Computed values

According to r2SCAN+rVV10 on rescaled r2SCAN geometries, the V_N–B complex in dititanium nitride (Ti2N) (P4_2/mnm, tetragonal) (B next to 6 Ti) (remark: not checked against measurements) has a binding energy of interstitial B to the vacancy (positive if they attract, without zero-point energy) of 1.92 eV and a binding energy of interstitial B to the vacancy (positive if they attract, with zero-point energy from r2SCAN) of 1.92 eV.